## Sc2O2Se (P-3m1)
HSE results
bulk modulus: 138 GPa

## RuOsCaO6 (P312)
GGA-PBEsol results
remark: doubtful
bulk modulus: 104 GPa

## ordered Mg0.25Zn0.25Cd0.5Te (Cm)
revPBE0 results
bulk modulus: 38 GPa

## Au2ZrMgSi2 (P-6m2)
GGA-PBEsol results
bulk modulus: 126 GPa

## SrBa2H3O3Br3 (R3)
GGA-PBEsol results
bulk modulus: 34 GPa

## SnPtO4 (Cmmm)
MACE-MPA-0 (machine-learned potential) results
bulk modulus: 174 GPa

## TiZr5N6 (P-3m1)
PET-OMAD-S (machine-learned potential) results
bulk modulus: 244 GPa

## HgCaBr2 (R-3m)
LDA results
bulk modulus: 15 GPa

## ordered LiCuSe0.5Te0.5 (P-6m2)
GGA-PBEsol results
bulk modulus: 46 GPa

## Pb4CGe3 (Amm2)
HSE results
bulk modulus: 27 GPa

## ordered CuInSe0.5S0.5Te (C2)
PET-MAD-S 1.6+D3(BJ) (machine-learned potential) results
bulk modulus: 58 GPa

## Zn6HgS6Se (R3m)
GGA-PBEsol results
bulk modulus: 73 GPa